vdW-DF3-opt2 gives W5B21 (P63/m) a lattice constant a of 8.973 Å and a unit cell dimension c of 6.353 Å. As measured, BiOCl (P4/nmm) has a smallest direct gap of 3.5 eV (298 K, optical absorption). an optimally tuned hybrid with spin-orbit coupling gives tetragonal bismuth(III) oxychloride (on the r2SCAN+rVV10 structure) a calculated minimum vertical gap between the valence and conduction bands of 4.45 eV.